First-principles data

crystal & system & method & remark & activation energy barrier [eV] \\
\hline
amorphous SiO$_2$ with 4.1×10¹⁴ OH/cm² & reaction C4H11O2Si* + H* → C4H10 + H2O2Si* at a full inhibitor layer of butyltrihydroxysilane (bound by Si(nBu)(OH)3 + H* → SiC4H11O2* + H2O; 2.8 per nm²), 1.45 nm² supercell & optB88-vdW//r2SCAN+rVV10 & r2SCAN+rVV10 missed its lab check on layers' densities and losses; a higher saddle may lie on the way; one patch of a glass that a learned potential made; the slab has a lower form & 2.67 \\